MS-PBEl gives monoclinic Ge₇Si₅ in Pm (remark: doubtful) a me* of 0.28 mₑ.

HISS predicts that In3PAs2 in Cm (remark: doubtful: it includes the strain energy of another functional's geometry) has a total energy minus that of the Pm configuration in which 44% of pairs are unlike of 2.000 meV per atom.

r2SCAN predicts that YScAu2Si2 in P3m1 (at 4 GPa) has a relative change in volume ΔV/V0 of -3.377 %.

WC gives AuCu2Hg in I-4m2 an average volume per atom of 15 Å^3/atom.

PBEsol gives trigonal VZr₂Hf₃N₆ in P3m1 an elastic stiffness c33 of 559.6 GPa, an elastic stiffness c44 of 107.5 GPa, a Poisson's ratio νH in the Hill approximation of 0.273, a longitudinal acoustic velocity (polycrystalline average) of 6.641 km/s, a polycrystalline transverse sound velocity of 3.709 km/s and a Debye temperature (elastic) of 551.7 K.

PBEsol gives SrMnSn in P4/nmm (at 2 GPa) a theoretical Eg of 0.0 eV.

PBEsol predicts that In2Ga2SeTe3 in R3m (-3.6% biaxial strain in the (0001) plane, other dimensions held) has a mean in-plane stress σ∥ (positive = tensile) of -4.878 GPa.

MACE-MPA-0 (machine-learned potential) gives cubic Mn₂V in Fd-3m a bulk modulus B0 of 198 GPa.

r²SCAN+D3(BJ) gives monoclinic TaLiI₆ in C2/m a heat of formation of -1.0 eV per atom.

r2SCAN predicts that trigonal Nb₂HfBaO₈ in P-3m1 has a me* of 0.99 mₑ.

DD-RSH-CAM gives triclinic C₂₀H₁₄N₂O₈ in P-1 (at 8 GPa) a theoretical Eg of 3.4 eV.

MS-B86bl predicts that trigonal NiPd₄Co₅ in P3m1 (remark: doubtful: it includes the strain energy of another functional's geometry) has a heat of formation of 0.0 eV per atom.

LDA predicts that hexagonal AlCu₃Nb₂ in P6₃/mmc has a net spin moment of 0.0 μB/atom.

rev-vdW-DF2 gives WMo3Se8 in P-6m2 (-2% biaxial strain in the (0001) plane) an average volume per atom of 20 Å^3/atom.

r2SCAN gives monoclinic Au₂Pd in C2/m (-1.2% uniaxial strain along [010]) a longest Pd–X distance (X = first-shell neighbor) of 2.915 Å and a mean transverse normal strain of 0.529 %.

PBEsol predicts that FrCrSe2 in R-3m has a Debye temperature (elastic) of 227.5 K.